Q: What does an independent-particle absorption spectrum (r2SCAN, shifted to HSE06's gap) give for Cs2Te2 (space group Pbam) (gap: HSE06, wavelength: 589, thickness: 500)?
A: The calculated energy of the absorption threshold above the fundamental gap is 0.43 eV, the refractive index at 589 nm is 2.60 and the double refraction for 589 nm light is 0.799.

Task: estimate the an independent-particle absorption spectrum (r2SCAN, shifted to HSE06's gap) result for MgZn4Te5 (space group P3m1) (gap: HSE06, wavelength: 589, thickness: 500).
Answer: calculated energy of the absorption threshold above the fundamental gap 0.11 eV, refractive index at 589 nm 2.89 and double refraction for 589 nm light 0.026

Q: What does an independent-particle absorption spectrum (r2SCAN, shifted to G0W0's gap) give for 4H-zinc sulfide (space group P6_3mc, #186) (gap: G0W0, wavelength: 589, thickness: 500)?
A: The calculated energy of the absorption threshold above the fundamental gap is 0.03 eV, the refractive index at 589 nm is 2.32 and the double refraction for 589 nm light is 0.009.
In the lab, ZnS (phase not stated) shows a refractive index of 2.368 (single crystal, at 589.3 nm, 300 K). In the lab, ZnS (wurtzite, P63mc) shows a size of the birefringence of 0.004 (single crystal, at 1400 nm).

Task: estimate the r2SCAN+U result for Ca3LaCr2Ti2O12 (space group P1).
Answer: calculated energy of the absorption threshold above the fundamental gap 0.05 eV, double refraction for 589 nm light 0.162 and refractive index at 589 nm 2.40

Task: estimate the an independent-particle absorption spectrum (r2SCAN, shifted to HSE06's gap) result for Rb3MgH5 (space group I4/mcm).
Answer: calculated energy of the absorption threshold above the fundamental gap 0.12 eV, double refraction for 589 nm light 0.012 and refractive index at 589 nm 1.67

Task: estimate the an independent-particle absorption spectrum (r2SCAN, shifted to HSE06's gap) result for Li7TaO6 (space group R3) (gap: HSE06, wavelength: 589, thickness: 500).
Answer: calculated energy of the absorption threshold above the fundamental gap 0.23 eV, refractive index at 589 nm 1.81 and double refraction for 589 nm light 0.036

Task: estimate the an independent-particle absorption spectrum (r2SCAN, shifted to HSE06's gap) result for ordered Mg0.5Zn0.5O (space group P3m1, #156).
Answer: calculated energy of the absorption threshold above the fundamental gap 0.02 eV, double refraction for 589 nm light 0.002 and refractive index at 589 nm 1.81

Q: What does an independent-particle absorption spectrum (r2SCAN+rVV10, shifted to HSE06's gap) give for Mg4Te3S (space group Pmm2)?
A: The calculated energy of the absorption threshold above the fundamental gap is 0.44 eV, the double refraction for 589 nm light is 0.019 and the refractive index at 589 nm is 2.34.

Q: What does an independent-particle absorption spectrum (r2SCAN, shifted to r2SCAN+rVV10's gap) give for Hg2P3Cl (space group C2/c) (gap: own, wavelength: 1550, thickness: 500)?
A: The calculated energy of the absorption threshold above the fundamental gap is 0.54 eV, the refractive index at 1550 nm is 3.31 and the double refraction for 1550 nm light is 0.177.

Task: estimate the an independent-particle absorption spectrum (r2SCAN+U, shifted to HSE06's gap) result for V3MoO6 (space group R3, #146) (gap: HSE06, wavelength: 589, thickness: 50).
Answer: calculated energy of the absorption threshold above the fundamental gap 0.21 eV, refractive index at 589 nm 2.72 and double refraction for 589 nm light 0.021

Q: What does an independent-particle absorption spectrum (r2SCAN, shifted to HSE06's gap) give for Cd3Al2Ge3O12 (space group Ia-3d, #230) (gap: HSE06, wavelength: 589, thickness: 500)?
A: The calculated energy of the absorption threshold above the fundamental gap is 0.66 eV, the refractive index at 589 nm is 1.89 and the double refraction for 589 nm light is 0.000.
As measured, Cd3Al2Ge3O12 (Ia-3d) has a refractive index of 1.908 (at 589 nm).

Task: estimate the an independent-particle absorption spectrum (r2SCAN, shifted to HSE06's gap) result for ordered Sb2Te1.5S1.5 (space group Pmc2_1, #26).
Answer: calculated energy of the absorption threshold above the fundamental gap 0.29 eV, double refraction for 589 nm light 1.057 and refractive index at 589 nm 5.46

Task: estimate the an independent-particle absorption spectrum (r2SCAN, shifted to HSE06's gap) result for ordered Ga0.5Al0.5N (space group Pmc2_1, #26).
Answer: calculated energy of the absorption threshold above the fundamental gap 0.02 eV, double refraction for 589 nm light 0.034 and refractive index at 589 nm 2.15

Task: estimate the an independent-particle absorption spectrum (r2SCAN, shifted to HSE06's gap) result for SrCaYBiO6 (space group P-1).
Answer: calculated energy of the absorption threshold above the fundamental gap 0.35 eV, double refraction for 589 nm light 0.024 and refractive index at 589 nm 2.03